Calculated properties

trigonal LaPtSb (P3m1) by LDA (VWN) => density of electronic states g(E) within roughly 0.2 eV on either side of the Fermi level 0.438 states/eV per atom, Fermi-surface average of vF 3.662 10⁵ m/s
orthorhombic Zr₆Cr₃Ir₂Pt (Cmmm) by PBEsol => average volume per atom 17.0 Å³ per atom